With HSE06 hybrid DFT, we obtain for In_Hf near the a-HfO2/a-InGaZn4O7 interface (2.6 Å into the amorphous HfO2 from interface 1, at a site bonded to 7 O) (remark: one site in one model; shallow levels aren't counted; includes a wider rearrangement of the stack) a stable charge state at the a-InGaZn4O7 VBM of 1 e and a defect charge state with the Fermi level at the conduction band edge of amorphous InGaZn4O7 of -1 e.

With HSE06 hybrid DFT, we obtain for N_O near the a-Al2O3/a-InGaZn4O7 interface (6.4 Å into the amorphous InGaZn4O7 from interface 1, at a site bonded to 1 Ga + 1 In + 2 Zn) (remark: one site in one model; shallow levels aren't counted; a nearby site is lower; a lower state of another sort isn't counted; includes a wider rearrangement of the stack; a more oxidized form may be more stable) a stable charge state at the a-InGaZn4O7 VBM of 5 e and a defect charge state with the Fermi level at the conduction band edge of amorphous InGaZn4O7 of -1 e.